DFT results

| formula | symmetry | theory | remark | ΔE_mix vs. Pm WMo3S5Se3 and Pm WMo3Te5Se3 [meV/atom] |
|---|---|---|---|---|
| WMo3Te4SSe3 | Pm | LAK | doubtful: it includes the strain energy of another functional's geometry | 7.140 |